r2SCAN+rVV10//rev-vdW-DF2 predicts that dissociation of adsorbed Ru(CH₂CCH₂) into Ru* and CH₂CCH₂* on Ru(0001) (remark: this method puts whole depositions too far uphill) has an energy of reaction with all species adsorbed separately of -0.03 eV. optB88-vdW//rev-vdW-DF2 gives the elementary step H₂(ads) + I(ads) → HI(ads) + H(ads) on Mo(321) (remark: not checked against measurements) an energy of reaction with all species adsorbed separately of 1.37 eV.